First-principles data

With DFT-r2SCAN, we obtain for a (110) slab of Zn2ZrSc [Fm-3m, No. 225] (9.3-Å-thick slab) a workfunction of 3.96 eV.
With DFT-PBEsol, we obtain for a (10-10) slab of Sn3Ni2RhSc3 (approximately 13 Å thick, indexed in the ordered unit cell, with Y on the outermost Sc sites) a workfunction of 3.42 eV.
With DFT-HSE06, we obtain for a (100) slab of Ti2HfN [Cmmm, No. 65] (6.8-Å-thick slab) a workfunction of 4.27 eV.
Calculations on a (100) slab of GaSb [I-4m2, No. 119] (5.5-Å-thick slab) with HSEsol (remark: doubtful) yield a workfunction of 4.58 eV. Experimentally, GaSb (F-43m) has a work function of 4 eV (single crystal, (100) face, p-type).
Calculations on the (101) surface of SrCa2Ga2 [P4/mbm] (7.7 Å film) with DFT-PBEsol yield a workfunction of 2.90 eV.
With DFT-r2SCAN, we obtain for the (101) surface of La2Cu2Ga [P4/mbm] (3.5 Å film) a workfunction of 2.71 eV.
With DFT-HSE06, we obtain for a (110) slab of AlWNbTi [P4mm, No. 99] (4.6-Å-thick slab) a workfunction of 4.72 eV.
With DFT-r2SCAN, we obtain for a (110) slab of Al2CoIr [P4/mmm, No. 123] (10.3-Å-thick slab) a workfunction of 5.00 eV.
With DFT-r2SCAN, we obtain for a (100) slab of PdZr2Si2 [Immm, No. 71] (3.8-Å-thick slab) a workfunction of 3.69 eV.
With DFT-PBEsol, we obtain for a (100) slab of In4Cu2Au [C2/m, No. 12] (10.7-Å-thick slab) a workfunction of 4.24 eV.
Calculations on a Sb atom occupying a Hf lattice site (next to 6 Se) in a sheet of ordered Hf0.6Zr0.4S0.8Se1.2 (1 out of 6) with DFT-r2SCAN (remark: doubtful) yield a workfunction of 5.99 eV.
With DFT-r2SCAN, we obtain for a (100) slab of Mo2Sb3 [C2/m, No. 12] (11.8-Å-thick slab) a workfunction of 4.91 eV.
With r²SCAN+rVV10, we obtain for the (11-20) surface of RhNi2Te6 [P-31m] (6.7 Å film) a workfunction of 5.08 eV.
With DFT-PBEsol, we obtain for a (110) slab of Ir2HfY [P4/mmm, No. 123] (6.8-Å-thick slab) a workfunction of 4.01 eV.
Calculations on an ultrathin sheet of V2SnPtSe8 [C2/m, No. 12] (2-layer-thick film) with r²SCAN+D3(BJ) (remark: doubtful: the cells may differ in a second way, such as a distortion that only some of them made, so their differences needn't come from the stated change) yield a workfunction of 5.71 eV.
Calculations on a (110) film of ZrTe (about 10 Å thick, with Se for the outermost Te) with DFT-HSE06 yield a workfunction of 3.57 eV.
With DFT-HSE06, we obtain for a (100) slab of Sc3SiSe2 [Immm, No. 71] (7.6-Å-thick slab) a workfunction of 3.48 eV.
Calculations on a (110) film of MgCo3Al2 (about 8 Å thick) with DFT-r2SCAN (remark: doubtful: the cells may be in different spin or electronic states, so their differences needn't come from the stated change) yield a workfunction of 4.30 eV.
With DFT-PBEsol, we obtain for a (110) slab of Al2NiSr [Cmcm, No. 63] (7.7-Å-thick slab) a workfunction of 2.93 eV.
With HISS, we obtain for a (001) film of HfZrCuSi4 (about 7 Å thick (on the ordered crystal's own axes), with Au for the outermost Cu) a workfunction of 4.51 eV.
With r²SCAN+rVV10, we obtain for the (100) surface of TaCo4Al3 [I4/mmm] (10.2 Å film) a workfunction of 4.77 eV.
Calculations on a (010) slab of In3Se2S2 [C2/m, No. 12] (5.8-Å-thick slab) with r²SCAN+D3(BJ)-ATM yield a workfunction of 5.53 eV.
With DFT-r2SCAN, we obtain for a (101) slab of In6La [P4/nbm, No. 125] (7.8-Å-thick slab) a workfunction of 4.02 eV.
With DFT-HSE06, we obtain for a (110) slab of Mo4W2Nb [Fmmm, No. 69] (5.1-Å-thick slab) a workfunction of 4.13 eV.
Calculations on a (001) slab of TaZrSi (approximately 7 Å thick, indexed in the ordered unit cell, with Ti on the outermost Zr sites) with DFT-HSE06 yield a workfunction of 3.86 eV.
Calculations on a (100) slab of Th2NSbO [I-4m2, No. 119] (10.0-Å-thick slab) with DFT-r2SCAN yield a workfunction of 2.91 eV.
With DFT-PBEsol, we obtain for a (10-10) slab of GaPdSc [P-62m, No. 189] (18.9-Å-thick slab) a workfunction of 3.89 eV.
With AM05, we obtain for a (001) slab of In2NiCa [Cmcm, No. 63] (7.5-Å-thick slab) a workfunction of 3.61 eV.
Calculations on a (11-20) slab of IrV2C [P63/mmc, No. 194] (7.1-Å-thick slab) with vdW-DF-C09 yield a workfunction of 3.97 eV.
Calculations on a (100) slab of Al7Cu2Ca3 [C2/m, No. 12] (9.0-Å-thick slab) with SG4 yield a workfunction of 3.46 eV.
With WC, we obtain for a (110) slab of Ag2RhMg3 [P4/mmm, No. 123] (11.2-Å-thick slab) a workfunction of 3.76 eV.
Calculations on a (10-11) slab of W3V2Ti2 [R-3m, No. 166] (11.2-Å-thick slab) with DFT-PBEsol yield a workfunction of 3.66 eV.